Task: estimate the HSE06 result for AgAl6 (1 0 1) [I4/mmm, No. 139] (8.6 Å film).
Answer: computed energy band gap 0.00 eV

Q: What does PBEsol give for Mo3Si4Ti2 [P2_1/c, No. 14]?
A: The lowest optical-branch frequency at the BZ center (negative for an imaginary mode) is 111.1 1/cm.

Task: estimate the HSE06 result for In3N8Sc5 [Fmm2, No. 42].
Answer: a 6.445 Å, b-axis length 9.096 Å and unit-cell edge length c 12.83 Å

Q: What does PBEsol give for Au2Cu (0 0 1) [Pnma, No. 62] (8.3 Å film)?
A: The surface energy per unit area is 1.35 J m-2.

Q: What does HSE06 give for the (010) surface of PdNiTe [Pnma] (5.6 Å film) (remark: doubtful: it includes the strain energy of another functional's geometry)?
A: The surface energy per unit area is 0.87 J m-2.

Task: estimate the rev-vdW-DF2 result for Ag2InZr (1 1 0) [Fm-3m, No. 225] (9.5 Å film) (remark: doubtful: it includes the strain energy of another functional's geometry).
Answer: surface energy per unit area 1.33 J m-2

Q: What does r²SCAN give for titanium incorporated on the tantalum sublattice (Ti_Ta) in MnNb2Ta2 [I4/mmm, No. 139] (1 in 10)?
A: The a is 3.162 Å, the unit-cell edge length c is 16.37 Å, the ⟨dNN⟩ (dopant site, 14-fold coordination) is 2.941 Å and the change in average atomic volume is -0.363 %.

Q: What does SCAN+rVV10 give for lead incorporated on the gallium sublattice (Pb_Ga) (site 2 of 3) in Ga3In3SeTe5 [Cm, No. 8] (1 in 9) (remark: doubtful: it includes the strain energy of another functional's geometry)?
A: The substitutional energy is 1.05 eV.

Q: What does PET-OMat-S (machine-learned potential) give for BCa3Ir2 [C2/c, No. 15]?
A: The volume is 22.3 Å³/atom.

Q: What does HSE06+D3 give for a two-dimensional structure of Cl2HfS2 [C2/m, No. 12] (2 layers)?
A: The computed energy band gap is 2.74 eV.

Q: What does HSE06 give for the (11-20) surface of HgGeSe [P3m1] (5.9 Å film) (remark: doubtful: this k-mesh is coarse for a metal)?
A: The VBM depth below vacuum is 4.49 eV.

Q: What does r²SCAN give for Ag2HfZr (1 1 0) [P4mm, No. 99] (7.3 Å film)?
A: The surface energy per unit area is 1.70 J m-2.

Task: estimate the LDA result for Co3Ni2 (10-11) [R-3m, No. 166] (6.3 Å film).
Answer: average DOS within approximately ±0.2 eV of the Fermi level 1.386 states/eV per atom, DOS spin polarization near EF -75.66 % and highest spin magnetic moment among all atomic sites 1.826 μ_B

Q: What does r2SCAN+SOC give for silver incorporated on the indium sublattice (Ag_In) in rock-salt InP (6.25% Ag)?
A: The average DOS within approximately ±0.4 eV of the Fermi level is 0.423 states/eV per atom.

Task: estimate the PBEsol result for Co4FeMn3 [Pmm2, No. 25].
Answer: volume 10.0 Å³/atom

Task: estimate the HSE06 result for Ta4TiW5 (1 0 1) [P4/mmm, No. 123] (9.4 Å film).
Answer: E_vac − EF 3.90 eV